Calculated properties

At the r²SCAN level, Ba2CuAu (P63/mmc) shows an energy of formation of -0.41 eV/atom.